{"formula": "Ba4LaO5", "sg": "I4", "case": "neutral O vacancy, O-rich", "xc": "r2SCAN+rVV10", "defect formation enthalpy ΔH_f [eV]": 6.81}
{"formula": "SrBe2N2", "sg": "I4/mcm", "xc": "r2SCAN+rVV10", "E_form [eV/atom]": -1.27}
{"formula": "wurtzite GaAs", "sg": "P63mc", "xc": "DFT (r2SCAN)", "G [GPa]": 47, "Young's modulus E [GPa]": 116, "experimental value": "GaAs (F-43m): shear modulus = 46.6 GPa, Young's modulus = 116 GPa"}
{"formula": "C4Nb3Ti", "sg": "Cmmm", "xc": "DFT (r2SCAN)", "calculated bandgap [eV]": 0.00}